Computed values

According to M06-SX, a substitutional gallium impurity at the mercury site (site 1 of 2) in Hg$_3$ZrSe$_2$Cl$_6$ (P2$_1$/c) (with 16.7% gallium) (remark: doubtful: a hybrid seldom loses a moment, so this one has probably kept a false state from its start) has a theoretical widest gap near the Fermi level of 2.719 eV, a theoretical gap between filled and empty levels of 0.000 eV, a net spin moment of the cell of 0.000 μB and a largest spin moment on one atom of 0.000 μB.
According to GGA-PBEsol, MnPtCuAl (F$\bar{4}$3m) has a formation energy of -0.42 eV per atom.